We ran DFT (r2SCAN) on Ga₂Sr (space group P6/mmm) (uniaxially strained by +3% along [11̄00]) and found that its electronic density of states near the Fermi level (within about 0.2 eV) is 0.402 states/eV per atom, its mean Fermi speed is 5.776 10⁵ m/s and its uniaxial stress (+ tensile, − compressive) is 3.287 GPa. When Sn₂Co₄Cr₃ (space group P3̄m1) is calculated with DFT (PBEsol) (remark: not the ground state), the formation energy is 0.14 eV per atom.